Compound	Space group	Case	Functional	Remark	Result
CHfSbZr	P-3m1	-	GGA-PBEsol	-	bulk modulus K 149 GPa
Ag2InSc	Fm-3m	neutral indium-on-silver antisite, 64-site supercell	HSE	doubtful	near-Fermi-level density of states (DOS, window half-width ≈ 0.4 eV) 0.317 states/eV per atom
Cr3N	P6322	-	PET-OMat-S (machine-learned potential)	-	cell volume per atom 10.1 Å³/atom
Bi2Ca3HNa(1 0 0) slab	Immm	thickness t = 11.5 Å	HISS+SOC	-	calculated band gap 0.00 eV
ordered Hf0.5Ti0.5Ir2Zn	P4/mmm	substitutional vanadium on the titanium site, 1-in-4 replacement	r²SCAN	-	near-Fermi-level density of states (DOS, window half-width ≈ 0.4 eV) 0.365 states/eV per atom
Ga2PSb	P1	neutral Ga-on-Sb antisite (site 1 of 2), 32-atom cell, from the pure elements	r2SCAN+SOC	doubtful: it includes the strain energy of another functional's geometry	E_form 1.34 eV
Ag3Au4In2	-	slab cut parallel to the (001) plane, around 8 Å in thickness, indices relative to the ordered structure's axes	LDA	doubtful	near-Fermi-level density of states (DOS, window half-width ≈ 0.2 eV) 0.367 states/eV per atom
Sc2Se	-	slab cut parallel to the (100) plane, thickness ≈ 7 Å, In substituted for the outermost Sc	GGA-PBEsol	-	mean nearest-neighbour distance 2.677 Å; vertical distance between the top and bottom atoms 6.696 Å; minimum distance d_min from a substitution site to any atom in the rest of the slab 2.967 Å
HfS4Sn	C2/c	2D form, number of layers: 1	r2SCAN+D3(BJ)	-	electron effective mass m* 0.47 m0
As3Ga7P3Sb	Cm	neutral antimony-on-arsenic antisite (site 3 of 3), 42-site supercell	LDA	-	calculated HOMO-LUMO energy gap ΔEHL 0.000 eV
AuCu2GaTe4	I-42m	neutral gallium self-interstitial, 32 atoms per supercell, pure elements as reference	MACE-MPA-0 (machine-learned potential)	-	E_form -0.29 eV
Au3Bi2Na2Rb	R-3m	neutral rubidium monovacancy, 32 atoms per supercell, pure elements as reference	PBEsol+D3	-	E_form 2.18 eV